First-principles data

compound	symmetry	system	functional	remark	result	lab value
HfO2	P42/nmc	-	HSE	-	calculated minimum direct band gap 6.449 eV	HfO2 (phase not stated): smallest direct gap = 5.9 eV
SiZn5	P-62m	-	PET-OMat-S (machine-learned potential)	without LO-TO splitting	top zone-centre optical mode 216 cm⁻¹	-
AlGaInN4Sc	Cm	-	r²SCAN	-	volume per atom 10.6 Å3/atom	-
CO3Sb	R-3m	-	r²SCAN+D3(BJ)	-	calculated VBM–CBM gap 2.11 eV	-
In2Al5As4Sb3	R3m	-	rSCAN	doubtful: the gap is so narrow that the bands may be crossed or inverted	calculated VBM–CBM gap 0.11 eV	-
WTiZrSnS8	P-1	-	GGA-PBEsol	-	volume per atom 21.2 Å3/atom	-
CoPdSn2	P-3m1	fixed CoCuSn2 cell	r²SCAN	-	ρλ figure of merit for basal-plane transport 7.354 10⁻¹⁶ Ω m²; ρλ product along [001] 17.53 10⁻¹⁶ Ω m²	-
Ga2Li2Se3Te	C2	-	HSE	-	mass per unit volume 4.312 g/cm^3; avg. NN distance rNN 2.477 angstrom; lattice constant a 12.52 angstrom; b-axis lattice constant 5.935 angstrom; cell parameter along the c axis 6.054 angstrom; conventional unit cell angle β 117.5 °	-
Na2YBiTe3Se	Pm	-	GGA-PBEsol	doubtful	effective mass of electrons 0.19 m₀	-
Al4As6BGa	Cm	fixed GaAl4BP6 cell	GGA-PBEsol	-	lowest zone-centre optic mode frequency (negative when imaginary) 29.29 cm⁻¹	-
CdPb2S2Se	I4/mmm	-	SCAN	doubtful: it includes the strain energy of another functional's geometry	ΔHf -0.58 eV atom⁻¹	-
MoPRh	P-62m	-	GGA-PBEsol	-	volume per atom 13.4 Å3/atom	-
GaSb3STe5	R3m	-	HSE	doubtful: it includes the strain energy of another functional's geometry	ΔHf -0.13 eV atom⁻¹	-
S6Sn3Te2Zr	P3m1	-	LDA	-	volume per atom 23.5 Å3/atom	-
Ag2GeMnS4	I-4	-	r²SCAN	-	lattice constant a 5.734 angstrom; cell parameter along the c axis 10.74 angstrom; mass per unit volume 4.436 g/cm^3; avg. NN distance rNN 2.336 angstrom	-
TiMg	P4/nmm	-	rMS-RPBEl	doubtful	near-Fermi-level density of states (DOS, window half-width ≈ 0.2 eV) 0.594 states/eV per atom; average band velocity magnitude at EF 2.695 10⁵ m/s	-
FeGa5Hf	P4/mmm	-	r²SCAN	-	volume per atom 15.7 Å3/atom	-
InN7Sc6	Immm	-	GGA-PBEsol	-	calculated minimum direct band gap 0.419 eV	-
YPd2In	P63/mmc	at 9 GPa	HSE	-	lowest zone-centre optic mode frequency (negative when imaginary) 64.85 cm⁻¹	-
Be2Hg2STe3	Pmm2	-	GGA-PBEsol	-	volume per atom 25.6 Å3/atom	-
MnPt7	Fm-3m	-	WC	not the ground state	magnetic moment 0.63 μB/atom	-
LiNiScSi	F-43m	(001) in-plane biaxial strain of +2.4%	BLYP	-	volume per atom 14.1 Å3/atom	-
BrCl2Na	R-3m	-	GGA-PBEsol	doubtful: the cell is unstable against strain in DFT	C11 10.53 GPa; C12 26.74 GPa; C13 11.45 GPa; C33 15.35 GPa; C44 9.28 GPa	-
K2TeBr6	I4/m	-	r²SCAN	without LO-TO splitting	top zone-centre optical mode 190 cm⁻¹	-
Sr2ZnCdO2S2	Cm	-	r²SCAN	-	lowest zone-centre optic mode frequency (negative when imaginary) 55.81 cm⁻¹; average electronic part of the relative permittivity 4.287; directionally averaged long-wavelength refractive index 2.071	-
Hf2P2SeTe	Imm2	-	r²SCAN	-	ΔHf -1.04 eV atom⁻¹	-
Al3CoCuNi	P3m1	-	SevenNet-0 (machine-learned potential)	-	ΔHf -0.50 eV atom⁻¹	-
Al3PtRhRu	Amm2	-	r²SCAN	-	ΔHf -0.78 eV atom⁻¹	-
B2Ni3Sc	P6/mmm	-	GGA-PBEsol	-	volume per atom 10.2 Å3/atom	-
AlN2STi4	P-6m2	-	r²SCAN	-	resistivity ρ at 300 K 34.5 μΩ-cm	-
Al2GeZr	I4/mmm	-	r²SCAN	-	ΔHf -0.48 eV atom⁻¹	-
GaIn4N2Sb3	R3m	-	r²SCAN+D3(BJ)-ATM	doubtful	near-Fermi-level density of states (DOS, window half-width ≈ 0.2 eV) 0.172 states/eV per atom	-